Computed values

Q: What does TPSS give for PbFCl-type BaFI?
A: The computed band gap is 4.02 eV.

Task: estimate the GGA-PBEsol result for rhombohedral GeSnSTe (space group R3m, No. 160).
Answer: computed band gap 0.24 eV

Task: estimate the r²SCAN result for orthorhombic Y2MnCuSi4 (space group Amm2, No. 38).
Answer: computed band gap 0.00 eV

Q: What does HSE give for trigonal W2Zr2S5Se3 (space group P3m1, No. 156)?
A: The computed band gap is 0.00 eV.

Task: estimate the HSE result for tetragonal Cs2RhF5 (space group P4/mmm, No. 123).
Answer: computed band gap 2.55 eV

Q: What does HSE12 give for tetragonal Fe7Ir (space group P4/mmm, No. 123)?
A: The computed band gap is 0.00 eV.

Q: What does HSE give for tetragonal HfSi5N8 (space group I-4, No. 82) (+1% biaxial strain in the (001) plane)?
A: The computed band gap is 4.77 eV.

Task: estimate the r2SCAN+D3(BJ)-ATM result for monoclinic C12H8AgN5O3 (space group C2, No. 5) (at 4 GPa).
Answer: computed band gap 1.65 eV

Q: What does r2SCANh give for Ta2VO6 (space group P42/mnm) (+1% biaxial strain in the (001) plane) (remark: not the ground state)?
A: The computed band gap is 1.14 eV.

Q: What does SOGGA give for orthorhombic CsCoS2 (space group Immm, No. 71) (-0.75% biaxial strain in the (100) plane)?
A: The computed band gap is 0.00 eV.

Task: estimate the r²SCAN result for tetragonal MnNiZn6 (space group I4/mmm, No. 139) (at 6 GPa).
Answer: computed band gap 0.00 eV

Task: estimate the HSEsol result for triclinic Pb3SnS4 (space group P-1, No. 2) (C2/m order with 42% unlike pairs).
Answer: computed band gap 0.44 eV